DFT results

[HSE06] Cu-Sn compound CuSn2 (Fm-3m) (remark: doubtful): density of states within about 0.4 eV of the Fermi energy = 0.469 states/eV per atom
[LDA] Sr5MgZn2 (Fmmm), neutral Mg-on-Zn antisite, 32-atom cell: density of states within about 0.4 eV of the Fermi energy = 1.147 states/eV per atom